Simulation summary

Calculations on gaseous [SrMe2]2 with PBE0-D3(BJ) yield a magnitude of the dipole moment of 10.16 D, a HOMO energy level of -4.50 eV, a calculated HOMO–LUMO gap of 2.91 eV, a vibrational zero-point energy of 343.3 kJ/mol, a S°_298 of 529 J/(mol K) and a harmonic vibrational frequency of the most intense IR band of 333 cm⁻¹. With scalar-relativistic r²SCAN, we obtain for the Na + Co system (two neutral atoms in free space) (lowest-lying state found, taken as positive with the positive pole at Co) a permanent dipole moment (PDM) at R = 1.6 Å of -3.49 D, a permanent dipole moment (PDM) at R = 1.8 Å of -3.63 D, a permanent dipole moment (PDM) at R = 2 Å of -3.87 D and a permanent dipole moment (PDM) at R = 2.2 Å of -4.15 D. Calculations on gaseous P(OH) (name: hydroxophosphorus) with ωB97M-V without VV10//ωB97X-D3(BJ) yield a magnitude of the dipole moment of 1.55 D. Calculations on the Ar + Ca system (two neutral atoms in free space) (lowest-lying state found, taken as positive with the positive pole at Ca) with scalar-relativistic r²SCAN yield a permanent dipole moment (PDM) at R = 1.8 Å of -1.41 D, a permanent dipole moment (PDM) at R = 2 Å of -2.26 D, a permanent dipole moment (PDM) at R = 2.2 Å of -2.79 D, a permanent dipole moment (PDM) at R = 2.4 Å of -3.02 D, a permanent dipole moment (PDM) at R = 2.6 Å of -2.98 D and a permanent dipole moment (PDM) at R = 2.8 Å of -2.74 D. With ωB97X-D3(BJ), we obtain for gaseous Al(SiCl3)(CH3)Cl a permanent electric dipole moment (μ) of 2.59 D. With rev-vdW-DF2, we obtain for gaseous Al2(NMe2)4(Me)2 (from the crystal with space group P21/c, 4 formula units per primitive cell, hypothetical packing copied from the Ga analogue, an ordered model of a disordered crystal) a net dipole moment of 0.42 D, a mean r(Al–N) of 1.930 Å and a mean r(Al–C) of 1.974 Å. Calculations on gaseous Ti(NMe2)4(thf) (thf: tetrahydrofuran) with PBE0-D3(BJ) yield a magnitude of the dipole moment of 1.35 D, a HOMO energy level of -5.78 eV, a calculated HOMO–LUMO gap of 5.35 eV, a vibrational zero-point energy of 1166.7 kJ/mol, a S°_298 of 741 J/(mol K) and a harmonic vibrational frequency of the most intense IR band of 2966 cm⁻¹. Calculations on gaseous SiCl(NMe2) (name: chloro(dimethylamido)silicon) with ωB97M-V without VV10//ωB97X-D3(BJ) yield a magnitude of the dipole moment of 2.97 D. With scalar-relativistic r²SCAN, we obtain for an isolated pair of neutral Mn and Br atoms (lowest electronic state found, positive if the Br end is positive) a permanent dipole moment (PDM) at R = 0.6 Å of 2.73 D, a permanent dipole moment (PDM) at R = 0.7 Å of 1.82 D, a permanent dipole moment (PDM) at R = 0.8 Å of -0.14 D, a permanent dipole moment (PDM) at R = 0.9 Å of 0.37 D, a permanent dipole moment (PDM) at R = 1 Å of 0.14 D and a permanent dipole moment (PDM) at R = 1.1 Å of 0.15 D. With ωB97M-V without VV10//ωB97X-D3(BJ), we obtain for gaseous [InBr3]2 (name: indium tribromide dimer) a magnitude of the dipole moment of 0.01 D. Calculations on gaseous RuH(OSiH2OSiH2OH)(C2H5)Cp(CO) with ωB97X-D3(BJ) (remark: a species has a lower, rearranged form) yield a permanent electric dipole moment (μ) of 6.27 D. Calculations on gaseous YCp3(OH2) with PBE0-D3(BJ) yield a magnitude of the dipole moment of 2.89 D, a HOMO energy level of -5.46 eV, a calculated HOMO–LUMO gap of 4.61 eV, a vibrational zero-point energy of 725.0 kJ/mol, a S°_298 of 555 J/(mol K) and a harmonic vibrational frequency of the most intense IR band of 406 cm⁻¹. With ωB97M-V without VV10//ωB97X-D3(BJ), we obtain for gaseous MoOFCl (name: chlorofluorooxomolybdenum) a magnitude of the dipole moment of 0.38 D. With ωB97M-V without VV10//ωB97X-D3(BJ), we obtain for gaseous B(PH3) (name: (phosphine)boron) (remark: a ground state's spin is unsure) a magnitude of the dipole moment of 3.94 D. Calculations on gaseous Si(CH3)3(NHSiH2NHSiH2Cl) with ωB97X-D3(BJ) yield a permanent electric dipole moment (μ) of 1.18 D. With PBE0-D3(BJ), we obtain for gaseous Si3H8 a magnitude of the dipole moment of 0.09 D, a HOMO energy level of -8.02 eV, a calculated HOMO–LUMO gap of 7.62 eV, a vibrational zero-point energy of 173.0 kJ/mol, a S°_298 of 343 J/(mol K) and a harmonic vibrational frequency of the most intense IR band of 2220 cm⁻¹. Calculations on gaseous GeH(OH)3 (name: trihydroxygermane) with ωB97M-V without VV10//ωB97X-D3(BJ) yield a magnitude of the dipole moment of 1.30 D. With ωB97M-V without VV10//ωB97X-D3(BJ), we obtain for gaseous MoCl2(NCMe) (name: (acetonitrile)dichloromolybdenum) a magnitude of the dipole moment of 3.01 D. Calculations on gaseous AlBr3(NCMe) (NCMe: acetonitrile) with PBE0-D3(BJ) yield a magnitude of the dipole moment of 9.81 D, a HOMO energy level of -7.55 eV, a calculated HOMO–LUMO gap of 6.01 eV, a vibrational zero-point energy of 133.7 kJ/mol, a S°_298 of 444 J/(mol K) and a harmonic vibrational frequency of the most intense IR band of 468 cm⁻¹. Calculations on gaseous Si(CH3)(OSiH3)3 with ωB97X-D3(BJ) yield a permanent electric dipole moment (μ) of 0.15 D. Calculations on the Ti + Cd system (two neutral atoms in free space) (lowest-lying state found, taken as positive with the positive pole at Cd) with scalar-relativistic r²SCAN yield a permanent dipole moment (PDM) at R = 0.3 Å of 1.94 D, a permanent dipole moment (PDM) at R = 0.35 Å of 2.95 D, a permanent dipole moment (PDM) at R = 0.4 Å of 1.81 D, a permanent dipole moment (PDM) at R = 0.45 Å of -2.58 D, a permanent dipole moment (PDM) at R = 0.5 Å of -2.65 D and a permanent dipole moment (PDM) at R = 0.6 Å of -3.88 D. Calculations on the He + Li system (two neutral atoms in free space) (lowest-lying state found, taken as positive with the positive pole at Li) with scalar-relativistic r²SCAN yield a permanent dipole moment (PDM) at R = 0.05 Å of 0.00 D, a permanent dipole moment (PDM) at R = 0.07 Å of 0.01 D, a permanent dipole moment (PDM) at R = 0.1 Å of 0.03 D, a permanent dipole moment (PDM) at R = 0.125 Å of 0.09 D, a permanent dipole moment (PDM) at R = 0.15 Å of 0.22 D and a permanent dipole moment (PDM) at R = 0.2 Å of 1.09 D. With ωB97X-D3(BJ), we obtain for gaseous Ta(CH3O)5 a permanent electric dipole moment (μ) of 1.15 D. With scalar-relativistic r²SCAN, we obtain for the I + Re system (two neutral atoms in free space) (lowest-lying state found, taken as positive with the positive pole at Re) a permanent dipole moment (PDM) at R = 0.9 Å of -4.19 D, a permanent dipole moment (PDM) at R = 1 Å of -3.20 D, a permanent dipole moment (PDM) at R = 1.1 Å of -2.14 D, a permanent dipole moment (PDM) at R = 1.2 Å of -1.50 D, a permanent dipole moment (PDM) at R = 1.3 Å of -1.58 D and a permanent dipole moment (PDM) at R = 1.4 Å of -0.76 D. Calculations on gaseous CdF2 (name: cadmium difluoride) with ωB97M-V without VV10//ωB97X-D3(BJ) yield a magnitude of the dipole moment of 0.01 D. With PBE0-D3(BJ), we obtain for gaseous [Cu(OtBu)]2 a magnitude of the dipole moment of 3.99 D, a HOMO energy level of -5.65 eV, a calculated HOMO–LUMO gap of 4.18 eV, a vibrational zero-point energy of 657.0 kJ/mol, a S°_298 of 538 J/(mol K) and a harmonic vibrational frequency of the most intense IR band of 1215 cm⁻¹. Calculations on gaseous Cu(acac)2 (acac: acetylacetonate) with PBE0-D3(BJ) yield a μ_D of 0.00 D, a HOMO energy level of -6.42 eV, a calculated HOMO-LUMO gap of 4.83 eV, an E_ZPE of 594.1 kJ/mol and an absolute entropy at 298 K and standard pressure of 558 J/(mol K). With PBE0-D3(BJ), we obtain for gaseous BiMe2(SH) a magnitude of the dipole moment of 2.46 D, a HOMO energy level of -6.80 eV, a calculated HOMO–LUMO gap of 5.77 eV, a vibrational zero-point energy of 211.6 kJ/mol, a S°_298 of 387 J/(mol K) and a harmonic vibrational frequency of the most intense IR band of 483 cm⁻¹. With ωB97M-V without VV10//ωB97X-D3(BJ), we obtain for gaseous Ir(acac)2 (name: bis(acetylacetonato)iridium) a magnitude of the dipole moment of 0.00 D. With scalar-relativistic r²SCAN, we obtain for the O + Hg system (two neutral atoms in free space) (lowest-lying state found, taken as positive with the positive pole at Hg) a permanent dipole moment (PDM) at R = 0.5 Å of -1.73 D, a permanent dipole moment (PDM) at R = 0.6 Å of -1.43 D, a permanent dipole moment (PDM) at R = 0.7 Å of -1.85 D, a permanent dipole moment (PDM) at R = 0.8 Å of -2.11 D, a permanent dipole moment (PDM) at R = 0.9 Å of -1.90 D and a permanent dipole moment (PDM) at R = 1 Å of -1.23 D. Calculations on gaseous Hf(NMe2)2(OH) (name: bis(dimethylamido)(hydroxo)hafnium) with ωB97M-V without VV10//ωB97X-D3(BJ) yield a magnitude of the dipole moment of 0.63 D. With scalar-relativistic r²SCAN, we obtain for an isolated pair of neutral S and Ni atoms (lowest electronic state found, positive if the Ni end is positive) a permanent dipole moment (PDM) at R = 0.2 Å of -1.16 D, a permanent dipole moment (PDM) at R = 0.25 Å of -5.33 D, a permanent dipole moment (PDM) at R = 0.3 Å of -3.56 D, a permanent dipole moment (PDM) at R = 0.35 Å of -0.52 D, a permanent dipole moment (PDM) at R = 0.4 Å of -0.61 D and a permanent dipole moment (PDM) at R = 0.45 Å of -0.28 D.